Calculated properties

Calculations on the (110) surface of Ba3Sr in Fm-3m (10.3 Å film) with DFT (PBEsol) yield a mean nearest-neighbor separation of 4.122 Å, a geometric slab thickness excluding atomic radii of 6.905 Å and a shortest interatomic distance d_min of 4.065 Å.
Calculations on a (0001) film of Sb (about 7 Å thick, with Sn for the outermost Sb) with DFT (PBEsol) yield a mean nearest-neighbor separation of 2.879 Å, a geometric thickness (center to center of the outermost atoms) of 5.206 Å and a distance from a substituted site to the nearest host atom in the film of 2.879 Å.
Calculations on ordered SiSe1.5S0.5 in C2 with PBE+D3 yield an average electron effective mass of 0.49 m_e.
With DFT (PBEsol), we obtain for a neutral carbon monovacancy (V_C) in Zr2CSn MAX phase (simulation box of 32 atoms) an electronic DOS in a window of about ±0.4 eV centered on the Fermi energy of 0.456 states/eV per atom.
Calculations on aluminum at the indium position (Al_In) in InBP2 in R3m (substituted fraction x = 1/7) with DFT (PBEsol) yield a substitution energy of -1.39 eV.
With HSE06 hybrid DFT, we obtain for ScBiSe2Te in R3m a theoretical energy gap of 1.06 eV.
With DFT (PBEsol), we obtain for MoHfN2 in P-6m2 (remark: without LO-TO splitting) a highest optical phonon frequency at Γ of 552 1/cm.
With DFT (PBE), we obtain for a (100) slab of MoNb (roughly 8 Å in thickness, outermost Mo sites occupied by Re) (remark: doubtful) an electronic DOS in a window of about ±0.2 eV centered on the Fermi energy of 0.965 states/eV per atom.
Calculations on AgAlCo4Ta2 in Cmmm with DFT (PBEsol) yield a magnetic moment of 0.00 μB per atom.
With r2SCAN meta-GGA, we obtain for monoclinic sodium hydroxide a lattice constant a of 3.380 Å and a b of 3.372 Å.
Calculations on Sn2Ge2TeSe3 in Pm with DFT-LDA yield an E_mix (ref. SnGeSe2 and SnGeTe2, both Pmn21) of 0.790 meV atom⁻¹.
With r2SCAN meta-GGA, we obtain for the (0001) surface of Pt2Si3 in P63/mmc (12.1 Å film) an electronic DOS in a window of about ±0.2 eV centered on the Fermi energy of 0.288 states/eV per atom.
Calculations on a neutral manganese monovacancy (v_Mn) in FeMnV2 in P4/mmm (32-atom supercell, referenced to the pure elements) with DFT (PBEsol) yield a formation energy of 2.11 eV.
Calculations on ZnCd2S2Se (100) in I-4m2 (8.1-Å-thick slab) with r2SCAN+D4 yield an ionization potential (IP) of 5.97 eV.
With DFT-LDA, we obtain for dimolybdenum nitride (10-11) in R-3m (12.2-Å-thick slab) a mean nearest-neighbor separation of 2.081 Å, a geometric slab thickness excluding atomic radii of 10.48 Å and a shortest interatomic distance d_min of 2.027 Å.
Calculations on Al2Ni3Be (010) in Cmmm (18.0-Å-thick slab) with DFT (PBE) yield a γ_surf of 1.43 J/m^2.
With HSE06@PBE, we obtain for a (100) slab of AlGaO3 (thickness ≈ 12 Å, indices referred to the ordered cell) an ionization potential (IP) of 8.19 eV.
With r2SCAN meta-GGA, we obtain for B substituting for C (site 1 of 6) in TiSi5C6 in P3m1 (16.7% B) a theoretical ε(lowest unoccupied) − ε(highest occupied) of 0.000 eV.
Calculations on Pd2Ir2GeSi (11-20) in P3m1 (8.2-Å-thick slab) with DFT (PBE) yield a theoretical energy gap of 0.00 eV.
With DFT (PBE), we obtain for ordered W0.5Mo0.5O3 in Pmn21 a theoretical energy gap of 1.11 eV.
With DFT (PBE), we obtain for a neutral tungsten monovacancy (V_W) in MoWC in I-4m2 (30-atom supercell, referenced to the pure elements) a formation energy of 3.14 eV.
Calculations on a neutral arsenic monovacancy (V_As) in chalcopyrite zinc germanium arsenide (32-atom supercell, referenced to the pure elements) with DFT-LDA (remark: doubtful: it includes the strain energy of another functional's geometry) yield a formation energy of 2.19 eV.
With MS2, we obtain for magnesia (110) in F-43m (6.5-Å-thick slab) an ionization potential (IP) of 5.63 eV. Measurements on MgO (Fm-3m) find an ionisation energy of 6.7 eV (MIES).
Calculations on orthorhombic calcium manganate with SevenNet-l3i5 (machine-learned potential) (remark: not the ground state) yield a V/N of 10.9 A^3/atom.
Calculations on ZnSn3O4 in P-1 with LDA+U yield a theoretical energy gap of 0.79 eV.
Calculations on a neutral arsenic monovacancy (V_As) in rock-salt lanthanum arsenide (simulation box of 32 atoms) with vdW-DF yield an electronic DOS in a window of about ±0.4 eV centered on the Fermi energy of 0.293 states/eV per atom.
Calculations on a neutral hydrogen monovacancy (V_H) (site 1 of 2) in lithium aluminium hydride in Cmm2 (+0.75% biaxial (110) strain, 48-atom supercell, elemental reference states) with MACE-MPA-0 (machine-learned potential) yield a formation energy of 0.60 eV.
With r2SCAN meta-GGA, we obtain for boron at the silicon position (B_Si) in quartz (silicon dioxide) in P3221 (substituted fraction x = 1/9) a M_tot per cell of 1 μB and a max. atomic spin moment m_s of 0.225 μB.
Calculations on a neutral indium monovacancy (V_In) (site 2 of 2) in GaIn2As3 in P3m1 (simulation box of 24 atoms) with DFT (PBE) yield an average outward displacement of the defect's nearest neighbors of -0.321 Å and a maximum host-atom displacement of 0.326 Å.
With r2SCAN meta-GGA, we obtain for the (0001) surface of Lu2S3 in R-3c (6.0 Å film) a mean nearest-neighbor separation of 2.511 Å, a geometric slab thickness excluding atomic radii of 4.048 Å and a shortest interatomic distance d_min of 2.470 Å.
Calculations on the (110) surface of GeSiO4 in I41md (8.6 Å film) with DFT-LDA yield a theoretical energy gap of 2.94 eV.
Calculations on the (101) surface of L10 NiFe in P4/mmm (6.1 Å film) with DFT (PBEsol) yield a work function Φ of 5.00 eV.